* gaseous [GaI3]2, name: gallium triiodide dimer: r²SCAN-D4//ωB97X-D3(BJ) (remark: this method's mean absolute error is over its lab check's limit) vertical IE 8.43 eV
* gaseous PtCl4, name: platinum tetrachloride: ωB97M-V//ωB97X-D3(BJ) (remark: not checked against measurements) vertical IE 10.83 eV, EA (vertical) 5.23 eV, adiabatic electron affinity (AEA) 5.40 eV, vertical electron detachment energy of the anion 5.53 eV